{"formula": "BaLaCuTiO6", "sg": "Pmma", "xc": "DFT (r2SCAN)", "mean net atomic charge of Ba from Bader analysis [e]": 1.57, "mean net atomic charge of La from Bader analysis [e]": 2.19, "mean net atomic charge of Cu from Bader analysis [e]": 1.42, "mean net atomic charge of Ti from Bader analysis [e]": 2.32, "mean net atomic charge of O from Bader analysis [e]": -1.25}
{"formula": "ScV2Ru5B2", "sg": "Cmmm", "xc": "DFT (r2SCAN)", "mean net atomic charge of Sc from Bader analysis [e]": 1.58, "mean net atomic charge of V from Bader analysis [e]": 1.18, "mean net atomic charge of Ru from Bader analysis [e]": -0.68, "mean net atomic charge of B from Bader analysis [e]": -0.29}
{"formula": "ScAu6Zn8", "sg": "R-3", "xc": "DFT (r2SCAN)", "mean net atomic charge of Sc from Bader analysis [e]": 1.66, "mean net atomic charge of Au from Bader analysis [e]": -0.94, "mean net atomic charge of Zn from Bader analysis [e]": 0.50}
{"formula": "Cr4MnGa", "sg": "C2/m", "xc": "DFT (r2SCAN)", "mean net atomic charge of Cr from Bader analysis [e]": 0.13, "mean net atomic charge of Mn from Bader analysis [e]": 0.03, "mean net atomic charge of Ga from Bader analysis [e]": -0.53}
{"formula": "Hf5Fe4Pt", "sg": "P4/mmm", "xc": "DFT (r2SCAN)", "mean net atomic charge of Hf from Bader analysis [e]": 1.35, "mean net atomic charge of Fe from Bader analysis [e]": -1.26, "mean net atomic charge of Pt from Bader analysis [e]": -1.70}
{"formula": "C8H10N14O4", "sg": "P-1", "xc": "r²SCAN+rVV10", "mean net atomic charge of C from Bader analysis [e]": 0.89, "mean net atomic charge of H from Bader analysis [e]": 0.37, "mean net atomic charge of O from Bader analysis [e]": -0.49, "mean net atomic charge of N from Bader analysis [e]": -0.63}
{"formula": "CsBiHgBr6", "sg": "P312", "xc": "r²SCAN+rVV10", "mean net atomic charge of Cs from Bader analysis [e]": 0.87, "mean net atomic charge of Bi from Bader analysis [e]": 1.54, "mean net atomic charge of Hg from Bader analysis [e]": 0.80, "mean net atomic charge of Br from Bader analysis [e]": -0.54}
{"formula": "TiRuIrIn", "sg": "F-43m", "xc": "DFT (r2SCAN)", "mean net atomic charge of Ti from Bader analysis [e]": 1.55, "mean net atomic charge of Ru from Bader analysis [e]": -0.74, "mean net atomic charge of Ir from Bader analysis [e]": -1.44, "mean net atomic charge of In from Bader analysis [e]": 0.63}
{"formula": "CoNi4Zn5", "sg": "P4/mmm", "xc": "DFT (r2SCAN)", "mean net atomic charge of Co from Bader analysis [e]": -0.04, "mean net atomic charge of Ni from Bader analysis [e]": -0.24, "mean net atomic charge of Zn from Bader analysis [e]": 0.20}
{"formula": "TmMnGe", "sg": "Pnma", "xc": "DFT (r2SCAN)", "mean net atomic charge of Tm from Bader analysis [e]": 1.49, "mean net atomic charge of Mn from Bader analysis [e]": 0.20, "mean net atomic charge of Ge from Bader analysis [e]": -1.69}
{"formula": "Na2NpTiS4", "sg": "P2/m", "xc": "DFT (r2SCAN)", "mean net atomic charge of Na from Bader analysis [e]": 0.86, "mean net atomic charge of Np from Bader analysis [e]": 1.92, "mean net atomic charge of Ti from Bader analysis [e]": 1.62, "mean net atomic charge of S from Bader analysis [e]": -1.32}
{"formula": "Sc4Cr2Ga3C3", "sg": "C2/c", "xc": "DFT (r2SCAN)", "mean net atomic charge of Sc from Bader analysis [e]": 1.60, "mean net atomic charge of Cr from Bader analysis [e]": 0.96, "mean net atomic charge of Ga from Bader analysis [e]": -0.91, "mean net atomic charge of C from Bader analysis [e]": -1.87}
{"formula": "Sr2CaAg2", "sg": "P4/mbm", "xc": "DFT (r2SCAN)", "mean net atomic charge of Sr from Bader analysis [e]": 1.23, "mean net atomic charge of Ca from Bader analysis [e]": 0.71, "mean net atomic charge of Ag from Bader analysis [e]": -1.59}
{"formula": "HoNi4As2", "sg": "P42/mnm", "xc": "DFT (r2SCAN)", "mean net atomic charge of Ho from Bader analysis [e]": 1.63, "mean net atomic charge of Ni from Bader analysis [e]": -0.05, "mean net atomic charge of As from Bader analysis [e]": -0.72}
{"formula": "Ag9Au2Zn", "sg": "P4/mmm", "xc": "DFT (r2SCAN)", "mean net atomic charge of Ag from Bader analysis [e]": 0.04, "mean net atomic charge of Au from Bader analysis [e]": -0.37, "mean net atomic charge of Zn from Bader analysis [e]": 0.34}
{"formula": "NpSb", "sg": "P4/mmm", "xc": "r²SCAN+rVV10", "mean net atomic charge of Np from Bader analysis [e]": 1.16, "mean net atomic charge of Sb from Bader analysis [e]": -1.16}
{"formula": "HfZn", "sg": "Cmcm", "xc": "DFT (r2SCAN)", "mean net atomic charge of Hf from Bader analysis [e]": 1.06, "mean net atomic charge of Zn from Bader analysis [e]": -1.06}
{"formula": "CaAgZn2F8", "sg": "I-4m2", "xc": "DFT (r2SCAN)", "mean net atomic charge of Ag from Bader analysis [e]": 1.34, "mean net atomic charge of Ca from Bader analysis [e]": 1.70, "mean net atomic charge of Zn from Bader analysis [e]": 1.48, "mean net atomic charge of F from Bader analysis [e]": -0.75}
{"formula": "Nb2Co2Ga", "sg": "P4/mbm", "xc": "DFT (r2SCAN)", "mean net atomic charge of Nb from Bader analysis [e]": 1.08, "mean net atomic charge of Co from Bader analysis [e]": -0.94, "mean net atomic charge of Ga from Bader analysis [e]": -0.28}
{"formula": "Sr2CoIn3", "sg": "P63/mmc", "xc": "DFT (r2SCAN)", "mean net atomic charge of Sr from Bader analysis [e]": 1.27, "mean net atomic charge of Co from Bader analysis [e]": -0.44, "mean net atomic charge of In from Bader analysis [e]": -0.70}
{"formula": "Pu2Ti2O5Se2", "sg": "I4/mmm", "xc": "DFT (r2SCAN)", "mean net atomic charge of Pu from Bader analysis [e]": 1.94, "mean net atomic charge of Ti from Bader analysis [e]": 2.26, "mean net atomic charge of O from Bader analysis [e]": -1.24, "mean net atomic charge of Se from Bader analysis [e]": -1.09}
{"formula": "K3FeAs2", "sg": "Ibam", "xc": "r²SCAN+rVV10", "mean net atomic charge of K from Bader analysis [e]": 0.73, "mean net atomic charge of Fe from Bader analysis [e]": 0.68, "mean net atomic charge of As from Bader analysis [e]": -1.44}
{"formula": "AlB2", "sg": "P6/mmm", "xc": "DFT (r2SCAN)", "mean net atomic charge of Al from Bader analysis [e]": 2.32, "mean net atomic charge of B from Bader analysis [e]": -1.16}
{"formula": "SrLa2Te4", "sg": "Imma", "xc": "r²SCAN+rVV10", "mean net atomic charge of Sr from Bader analysis [e]": 1.48, "mean net atomic charge of La from Bader analysis [e]": 1.75, "mean net atomic charge of Te from Bader analysis [e]": -1.24}